DFT results

With HSEsol, we obtain for titanium carbosilicide (space group P63/mmc, No. 194) a net magnetic moment μ of 0.0 μ_B/atom.

With r²SCAN+D3, we obtain for cerium dialuminide (space group Fd-3m, No. 227) a net magnetic moment μ of 0.4 μ_B/atom.

Calculations on crednerite CuMnO2 with r²SCAN+rVV10 (remark: in its own antiferromagnetic order) yield a net magnetic moment μ of 0.0 μ_B/atom.

Calculations on ytterbium vanadate (space group I41/amd, No. 141) with LDA yield a net magnetic moment μ of 0.2 μ_B/atom.

With r²SCAN+D4, we obtain for NbMn2 (space group P63/mmc) (remark: in its own antiferromagnetic order) a net magnetic moment μ of 0.0 μ_B/atom.

With BLYP, we obtain for monazite-type europium orthophosphate a net magnetic moment μ of 1.0 μ_B/atom.

Calculations on full-Heusler Ni2TiIn with r²SCAN+rVV10 yield a net magnetic moment μ of 0.0 μ_B/atom.

Calculations on CuAl2-type iron digermanide with r²SCAN+D3 (remark: in its own antiferromagnetic order) yield a net magnetic moment μ of 0.0 μ_B/atom.

With rev-vdW-DF2, we obtain for GdPd (space group Cmcm, No. 63) (remark: in its own antiferromagnetic order) a net magnetic moment μ of 0.0 μ_B/atom.

With revTPSS, we obtain for CeCu2Si2 (space group I4/mmm, No. 139) a net magnetic moment μ of 0.0 μ_B/atom.

Calculations on KV4O10 (space group Cmcm, No. 63) with r²SCAN+rVV10 (remark: in its own antiferromagnetic order) yield a net magnetic moment μ of 0.0 μ_B/atom.

Calculations on chromium aluminium carbide MAX phase with revPBE+D3 (remark: in its own antiferromagnetic order) yield a net magnetic moment μ of 0.0 μ_B/atom.

With AM05, we obtain for calcite-type nickelous carbonate (remark: in its own antiferromagnetic order) a net magnetic moment μ of 0.0 μ_B/atom.

With PBE, we obtain for GdCd4O(BO3)3 (space group Cm, No. 8) (remark: in its own antiferromagnetic order) a net magnetic moment μ of 0.0 μ_B/atom.

With vdW-DF2, we obtain for tetragonal ferrous telluride (space group P4/nmm, No. 129) (remark: in its own antiferromagnetic order) a net magnetic moment μ of 0.0 μ_B/atom.

Calculations on FeSi-type cobalt monosilicide with HSE06 yield a net magnetic moment μ of 0.5 μ_B/atom.